According to r²SCAN, InIrO (P-4m2, tetragonal) has a net magnetization of 0.00 μB per atom.

At the r²SCAN level, YRuVO6 (P21/c, monoclinic) shows a net magnetization of 0.00 μB per atom.

According to r²SCAN, Sn2P2S6 (tin hypothiodiphosphate) (Pc, monoclinic) has a net magnetization of 0.00 μB per atom.

According to r²SCAN, Fe3IrCd (P4/mmm, tetragonal) has a net magnetization of 1.83 μB per atom.

According to r2SCAN+rVV10, RuWO4N (C2, monoclinic) has a net magnetization of 0.00 μB per atom.

At the r2SCAN+rVV10 level, PdIn2SiSe6 (I41/amd, tetragonal) shows a net magnetization of 0.00 μB per atom.

At the r²SCAN level, Na2Hg2O2(O2) (P-1, triclinic) shows a net magnetization of 0.00 μB per atom.

According to HSE06, WO3 (P4/nmm) has a net magnetization of 0.00 μB per atom.